First-principles data

In₃GaAs₂Sb₂ (R3m), uniaxial [11-20] strain of -1% by PBE -> V/N 31 Å³/atom